Calculated properties

In4AsSb3 (P-4m2) was studied in DFT-HSE06, where its theoretical energy band gap equals 0.21 eV.

Zn₂AgLi (Fm-3m) was studied in WC, where its volume equals 14.6 Å3/atom.